First-principles data

With r2SCAN+rVV10, we obtain for Bi2 Se1 Si2 (space group Cm, #8) a volume of 28.8 Å^3/atom.